Calculated properties

| crystal | system | method | remark | quadrupole coupling C_Q of ¹⁷O [MHz] |
|---|---|---|---|---|
| amorphous InGaZnO4 | O atom (bonded to 2 In and 1 Zn; 2.68 Å from the defect) at interstitial H (charge -1; as H on metal; nearest metals Zn at 1.6 Å, Zn at 1.7 Å, In at 3.2 Å, In at 3.2 Å and Ga at 3.3 Å) | LAK on r2SCAN geometries | such values missed their lab check; a learned potential made the glass; usually not the lowest form at this charge | 4.66 |